DFT results

Task: estimate the r²SCAN result for PbSc (Pnma).
Answer: a-axis lattice constant 8.046 Å, unit cell dimension b 4.232 Å, cell length c 5.929 Å, ρ 8.296 g/cm³, average nearest-neighbor distance ⟨d$_{NN}$⟩ 2.942 Å and average distance between Sc and its 5 nearest neighbours 3.004 Å

Q: What does r²SCAN give for gallium at the aluminum position (GaAl) in Al$_{3}$CuY$_{3}$Si$_{2}$ (P31m) (substituted fraction x = 1/9)?
A: The a-axis lattice constant is 6.914 Å, the cell length c is 4.166 Å, the doped-site bond distance d$_{avg}$, averaged over the 6 nearest neighbours is 2.749 Å and the relative change in mean atomic volume is -0.070 %.